Computed values

crystal, symmetry, system, theory, work function φ [eV]
Fe2Ge, -, "(10-10) surface slab, thickness of about 11 Å, with substitution of the outermost Fe by Co", DFT-PBEsol, 4.76
(10-10) YPtSn surface, "P-62m, hexagonal", 6.4 Å thick, DFT-r2SCAN, 3.33
Ni7Cu2, P-31m, "(11-20) surface, 4.3 Å film", DFT-r2SCAN, 4.59
(101) La2Sb surface, "P4/nmm, tetragonal", 8.2 Å thick, v2-sregTM, 2.50
(10-10) Pd3Ni3Ge2Si surface, "P-62m, hexagonal", 5.4 Å thick, DFT-HSE06, 4.56
LaRuSn, -, "(001) surface slab, ca. 10 Å thick, in the ordered crystal's own setting, outermost La sites occupied by Y", DFT-r2SCAN, 3.25
(101) Sr4Zn surface, "I4/m, tetragonal", 11.2 Å thick, DFT-PBEsol, 2.51
(100) CaNi2SiAs surface, "I4mm, tetragonal", 4.0 Å thick, r2SCAN-L, 3.96